Calculated properties

crystal  symmetry  case  method  remark  result
rhombohedral Ho₃ScO₆  R3̄, No. 148  -  DFT-HSE06  4f levels left out  calculated least direct gap 6.09 eV
monoclinic Tl₃BS₃  P2₁/m, No. 11  -  DFT-r2SCAN  -  bulk modulus 17 GPa
KAlTiO4  P31c  (10-10) surface  DFT-r2SCAN  -  surface energy 1.06 J/m²
trigonal Sn₂Se₃  P3̄m1, No. 164  -  Ziman's formula (on r2SCAN's electron-phonon coupling, with PBEsol's spin-orbit correction)  -  rise of the phonon-limited resistivity with temperature at 300 K in r2SCAN, with any correction for spin-orbit coupling 0.342 % per K